Simulation summary

We ran DFT (r2SCAN) on a neutral B vacancy in Fe2PdAl2B2 (Cmmm) (35-atom cell, from the pure elements) (remark: doubtful: it includes the strain energy of another functional's geometry) and found that its formation energy is 0.81 eV. When a neutral Rh antisite on the Al site (Rh_Al) (next to 5 Al) in Al6RhBa (No. 123) (32-atom supercell, elemental reference states) is calculated with DFT-PBEsol (remark: doubtful), the formation energy is -0.52 eV. We ran vdW-DF on a neutral Bi vacancy defect (Vac_Bi) (site 2 of 2) in Bi4InSe7 (No. 164) (36-atom supercell, elemental reference states) (remark: doubtful: it includes the strain energy of another functional's geometry) and found that its formation energy is 1.60 eV. We ran N12 on a neutral Cu vacancy defect (Vac_Cu) (site 1 of 3) in Cu5Ag (No. 123) (54-atom host supercell, Ag-rich regime) (remark: doubtful: it includes the strain energy of another functional's geometry) and found that its formation energy is 1.27 eV. When a neutral Te vacancy defect (Vac_Te) (site 4 of 5) in Cd4Mg2SeTe5 (No. 25) (24-atom supercell, elemental reference states) is calculated with DFT-PBEsol, the formation energy is 2.64 eV. We ran DFT-PBEsol on a neutral Pd vacancy defect (Vac_Pd) (site 1 of 3) in Al6Pd5 (No. 12) (33-atom host supercell, Al-rich regime) and found that its formation energy is 0.48 eV. When a neutral Si vacancy defect (Vac_Si) (site 2 of 3) in Pt3TiCa2Si4 (No. 115) (40-atom supercell, elemental reference states) is calculated with TM (remark: doubtful: it includes the strain energy of another functional's geometry), the formation energy is 1.79 eV. We ran MACE-MPA-0 (machine-learned potential) on a neutral Ge vacancy defect (Vac_Ge) (next to 4 Si) in SiGe (No. 146) (32-atom host supercell, Si-rich regime) and found that its formation energy is 1.66 eV.